Q: What does ωB97X-D3(BJ) give for the product complex of the gas-phase silylation Co(EtCp)2 + SiH4 → Co(EtCp)(SiH3) + EtCpH (doublet; EtCpH: 1-ethylcyclopentadiene)?
A: The r(H–C) for the bond made in the reaction is 1.10 angstrom and the H–C Mayer BO (bond made in the reaction) is 0.92.

Task: estimate the ωB97X-D3(BJ) result for the gas-phase protonolysis TS for In(CH₃)₃ + CH₃SH → In(CH₃S)(CH₃)₂ + CH₄ (S = 0 pathway).
Answer: d(H–C) of the forming bond 1.54 angstrom and H–C Mayer bond order (forming bond) 0.31

Task: estimate the ωB97X-D3(BJ) result for the transition state of the gas-phase protolysis NiCp2 + PH3 → Ni(PH2)Cp + CpH (along the triplet reaction coordinate).
Answer: d(H–C) of the forming bond 1.35 angstrom and H–C Mayer bond order (forming bond) 0.48

Task: estimate the ωB97X-D3(BJ) result for the gas-phase protonolysis TS for Ta(CH₃)₂Cl₂I + HI → Ta(CH₃)Cl₂I₂ + CH₄ (S = 0 pathway).
Answer: d(H–C) of the forming bond 1.63 angstrom and H–C Mayer bond order (forming bond) 0.19

Q: What does ωB97X-D3(BJ) give for the reactant adduct in the vapor-phase protolysis step Ta(CH₃)₃Cl₂ + CH₃CH₂OH → Ta(CH₃CH₂O)(CH₃)₂Cl₂ + CH₄ (multiplicity = 1)?
A: The r(H–C) for the bond made in the reaction is 2.30 angstrom and the H–C Mayer BO (bond made in the reaction) is 0.00.

Task: estimate the ωB97X-D3(BJ) result for the transition state of the gas-phase protolysis MnCp2 + CH3OH → Mn(CH3O)Cp + CpH (sextet path).
Answer: d(H–C) of the forming bond 1.29 angstrom and H–C Mayer bond order (forming bond) 0.59

Task: estimate the ωB97X-D3(BJ) result for the transition state of the gas-phase protolysis Al(CH3CH(CH3)O)(CH3)2 + HI → Al(CH3CH(CH3)O)(CH3)I + CH4 (S = 0 pathway).
Answer: d(H–C) of the forming bond 1.70 angstrom and H–C Mayer bond order (forming bond) 0.17